Compound	Case	Functional	Remark	Thermodynamically stable charge state for all Fermi levels in the gap of amorphous InGaZn4O7 [e]
interstitial In near the interface of amorphous HfO2 on amorphous InGaZn4O7	4.4 Å into the amorphous InGaZn4O7 from interface 1, bonded to 5 O at charge +3	HISS	one site in one model; shallow levels aren't counted; includes a wider rearrangement of the stack; the defect moves or rebonds away from this site	3